Calculations on rhombohedral Ta15Ba2O32 (#148) with MACE-MPA-0 (machine-learned potential) yield an elastic stiffness constant C44 of 68.13 GPa, a VRH Poisson's ratio of 0.289, a polycrystalline P-wave velocity of 4.947 km s⁻¹, an aggregate shear-wave velocity V_S of 2.694 km s⁻¹ and a Debye temperature Θ_D from the average sound velocity of 379.9 K. Calculations on rhombohedral CdK2Cs2P2 (#166) with SevenNet-l3i5 (machine-learned potential) yield an elastic stiffness constant C44 of 6.13 GPa, a VRH Poisson's ratio of 0.316, a polycrystalline P-wave velocity of 2.686 km s⁻¹, an aggregate shear-wave velocity V_S of 1.392 km s⁻¹ and a Debye temperature Θ_D from the average sound velocity of 133.3 K. Calculations on trigonal V2Nb3Ta2N7 (#156) with PET-OMAD-S (machine-learned potential) yield an elastic stiffness constant C44 of 194.8 GPa and a VRH Poisson's ratio of 0.226. With r2SCAN, we obtain for Ba2TiSnO6 (P4/mmm) an elastic stiffness constant C44 of 115.5 GPa, a VRH Poisson's ratio of 0.235, a polycrystalline P-wave velocity of 6.883 km s⁻¹, an aggregate shear-wave velocity V_S of 4.052 km s⁻¹ and a Debye temperature Θ_D from the average sound velocity of 562.1 K. With PET-OMat-S+D3(BJ) (machine-learned potential), we obtain for hexagonal CoHfYAs2 (#186) an elastic stiffness constant C44 of 85.59 GPa, a VRH Poisson's ratio of 0.258, a polycrystalline P-wave velocity of 5.008 km s⁻¹, an aggregate shear-wave velocity V_S of 2.859 km s⁻¹ and a Debye temperature Θ_D from the average sound velocity of 359.5 K. Calculations on hexagonal BiTi4N2S (#187) with PET-OMAD-S (machine-learned potential) yield an elastic stiffness constant C44 of 46.69 GPa, a VRH Poisson's ratio of 0.319, a polycrystalline P-wave velocity of 5.604 km s⁻¹, an aggregate shear-wave velocity V_S of 2.888 km s⁻¹ and a Debye temperature Θ_D from the average sound velocity of 405.5 K. With PET-MAD-S 1.6 (machine-learned potential), we obtain for tetragonal ZnAgMg2Ba (#107) an elastic stiffness constant C44 of 21.24 GPa and a VRH Poisson's ratio of 0.334. With SevenNet-l3i5 (machine-learned potential), we obtain for tetragonal YLaSb (#129) an elastic stiffness constant C44 of 10.68 GPa, a VRH Poisson's ratio of 0.373, a polycrystalline P-wave velocity of 3.603 km s⁻¹, an aggregate shear-wave velocity V_S of 1.623 km s⁻¹ and a Debye temperature Θ_D from the average sound velocity of 173.5 K. With r2SCAN, we obtain for tetragonal CuCsO (#139) an elastic stiffness constant C44 of 5.03 GPa, a VRH Poisson's ratio of 0.344, a polycrystalline P-wave velocity of 2.894 km s⁻¹, an aggregate shear-wave velocity V_S of 1.413 km s⁻¹ and a Debye temperature Θ_D from the average sound velocity of 162.7 K. With PET-OMat-S (machine-learned potential), we obtain for tetragonal GaPd4Y5 (#123) an elastic stiffness constant C44 of 33.50 GPa, a VRH Poisson's ratio of 0.325, a polycrystalline P-wave velocity of 4.202 km s⁻¹, an aggregate shear-wave velocity V_S of 2.140 km s⁻¹ and a Debye temperature Θ_D from the average sound velocity of 254.7 K. With PET-MAD-S 1.6 (machine-learned potential), we obtain for RhAl3 (P63/mmc) an elastic stiffness constant C44 of 47.40 GPa, a VRH Poisson's ratio of 0.311, a polycrystalline P-wave velocity of 6.411 km s⁻¹, an aggregate shear-wave velocity V_S of 3.359 km s⁻¹ and a Debye temperature Θ_D from the average sound velocity of 451.4 K. With MACE-MPA-0 (machine-learned potential), we obtain for trigonal Cu7Pd2 (#162) an elastic stiffness constant C44 of 51.03 GPa, a VRH Poisson's ratio of 0.336, a polycrystalline P-wave velocity of 4.785 km s⁻¹, an aggregate shear-wave velocity V_S of 2.380 km s⁻¹ and a Debye temperature Θ_D from the average sound velocity of 339.0 K.